First-principles data

PBEsol gives VCoO4 (Cmmm) ((010)-plane biaxial strain: -0.5%) an a of 6.130 angstrom, a cell parameter along the b axis of 6.250 angstrom, a unit cell dimension c of 2.791 angstrom, a calculated density of 5.401 g cm⁻³, an average nearest-neighbour interatomic distance of 1.854 angstrom and a smallest first-neighbour distance of vanadium of 1.866 angstrom.

r2SCAN+D3(BJ) predicts that InB7P8 (Pmm2) (1.5 GPa) has an a of 3.252 angstrom, a cell parameter along the b axis of 6.908 angstrom, a unit cell dimension c of 11.66 angstrom, a calculated density of 2.778 g cm⁻³, an average nearest-neighbour interatomic distance of 1.872 angstrom and a smallest first-neighbour distance of boron of 1.766 angstrom.

PBE+D3(BJ) gives AlB3N4 (Imm2) an a of 2.639 angstrom, a cell parameter along the b axis of 12.72 angstrom, a unit cell dimension c of 4.708 angstrom, a calculated density of 2.425 g cm⁻³ and an average nearest-neighbour interatomic distance of 1.500 angstrom.

PBEsol gives Sb3InO4Se2 (Amm2) (at 4 GPa) an a of 5.187 angstrom, a cell parameter along the b axis of 5.189 angstrom, a unit cell dimension c of 11.72 angstrom, a calculated density of 7.390 g cm⁻³, an average nearest-neighbour interatomic distance of 2.328 angstrom and a smallest first-neighbour distance of oxygen of 2.138 angstrom.